{"formula": "AgAu(0001) surface", "sg": "P-3m1", "case": "9.5 Å slab", "xc": "OFR2", "computed band gap [eV]": 0.00}
{"formula": "InPdSr(001) surface", "sg": "Pnma", "case": "4.2 Å slab", "xc": "vdW-DF3-opt2", "computed band gap [eV]": 0.00}
{"formula": "GeSnSiC3", "sg": "P1", "xc": "PBE0", "computed band gap [eV]": 1.29}
{"formula": "RuSeTe", "sg": "P21/c", "xc": "LAK", "computed band gap [eV]": 1.04}